## a single Pt adatom on Rh(111) under 3% of biaxial compression
transition-state theory on r2SCAN+rVV10 with PBEsol's prefactor results
remark: not checked against measurements; the slab's magnetism may be an artefact
jump rate per path along the easiest diffusion direction at 25 °C: 8.1e+08 s⁻¹
jump rate per path along the easiest diffusion direction at 100 °C: 3.7e+09 s⁻¹
jump rate per path along the easiest diffusion direction at 250 °C: 2.1e+10 s⁻¹
jump rate per path along the easiest diffusion direction at 400 °C: 5.4e+10 s⁻¹

## individual titanium atom adsorbed on the (100) surface of copper under an equibiaxial compressive strain of 1.5%
transition-state theory on RPBE with r2SCAN+rVV10's prefactor results
remark: not checked against measurements
jump rate per path along the easiest diffusion direction at 25 °C: 190000 s⁻¹
jump rate per path along the easiest diffusion direction at 100 °C: 5.5e+06 s⁻¹
jump rate per path along the easiest diffusion direction at 250 °C: 2.5e+08 s⁻¹
jump rate per path along the easiest diffusion direction at 400 °C: 2.1e+09 s⁻¹